[TASK] Na3MoO4 in I-42m, in the Na3CrO4 lattice: calculated Eg = 1.36 eV
[PBEsol+DMFT] MnPd5As in P4/mmm, -2% isotropic strain within the (001) plane (remark: not the ground state): calculated Eg = 0.00 eV
[hybrid DFT (HSE06)] Cs2Cu2HfSe4 in C222: calculated Eg = 2.77 eV
[DFT (r2SCAN)] AcFeO6I in P312: calculated Eg = 0.00 eV